Calculated properties

At the DFT-PBEsol level, CaCu2Ge in #194 shows a C33 of 88.52 GPa, a C44 of 21.33 GPa, a Voigt-Reuss-Hill Poisson ratio ν_VRH of 0.264, a longitudinal sound speed in the polycrystalline material of 4.559 km/s, a transverse sound velocity vt of the polycrystalline aggregate of 2.583 km/s and a Debye temperature from elastic wave velocities of 326.2 K.
At the DFT-r2SCAN level, BaFeRhP2 in #119 shows a C33 of 131.6 GPa, a C44 of 42.78 GPa, a Voigt-Reuss-Hill Poisson ratio ν_VRH of 0.253, a longitudinal sound speed in the polycrystalline material of 5.288 km/s, a transverse sound velocity vt of the polycrystalline aggregate of 3.042 km/s and a Debye temperature from elastic wave velocities of 377.6 K.
According to DFT-PBEsol, LaYRu2Si2 in #99 has a C33 of 105.0 GPa, a C44 of 32.82 GPa and a Voigt-Reuss-Hill Poisson ratio ν_VRH of 0.267.
At the DFT-PBEsol level, YScVAsO8 in #119 shows a C33 of 324.8 GPa, a C44 of 49.57 GPa, a largest normal-mode wavenumber at the simulation cell's Brillouin-zone center of 903.6 1/cm, a ΔH_mix relative to Y2VAsO8 (I-4m2) and Sc2VAsO8 (I-4m2) of 26.77 meV/atom, a Voigt-Reuss-Hill Poisson ratio ν_VRH of 0.329 and a longitudinal sound speed in the polycrystalline material of 7.054 km/s.